When the gas-phase reaction [V(OEt)4]2 → 2 V(OEt)4 is calculated with PBE0-D3(BJ) (remark: not checked against measurements; a ground state's spin is unsure), the ΔH_298K of dissociation is 106.6 kJ/mol and the reaction entropy change at 298 K, 1 bar is 257 J/(mol K).
We ran RPBE//rev-vdW-DF2 on Si/Ti-terminated Ti5Si3(0001) with adsorbed SiHI (remark: the same calculation in rev-vdW-DF2 missed its lab check; its magnetic state may differ from rev-vdW-DF2's; the program warned about an electronic state) and found that its formation energy referenced to gas-phase SiH4, HI and H2 is -1.92 eV.